Simulation summary

(0001) 1T-Li₂NiO₂ surface, 9.9 Å film | DFT (PBEsol) | net spin moment 0.4 μ_B/atom
Co3Ni5Cu2 [P3m1], Fe substituting for Co (site 3 of 3), 16.7% Fe | DFT (r2SCAN) | unit-cell edge length a 2.474 Å | unit-cell parameter c 20.43 Å | mean dopant-site bond length (CN = 12) 2.505 Å | ΔV_atom/V_atom 0.468 %